Simulation summary

HISS gives interstitial H near the interface of SiO2 on relaxed Si0.25Ge0.75(001) (site 8.7 Å into the Si0.25Ge0.75 layer from interface 1, +1 charge state bonded to 1 Ge + 1 Si, -1 charge state bonded to 1 Si) (remark: one site in one model; a metastable level in HSE06; its depth differs with its charge; the same calculation in HSE06 missed its lab check) an E(+1/0) − EV, with EV of Si0.25Ge0.75 of 0.84 eV and an E(0/-1) − EV, with EV of Si0.25Ge0.75 of 0.45 eV.